## HNMe2 adsorbed on bare CoSi2(111), ending in a Si-Co-Si trilayer, coverage 0.91 per nm², intact
rev-vdW-DF2 results
shortest bond from adsorbate N to surface Si: 2.01 Å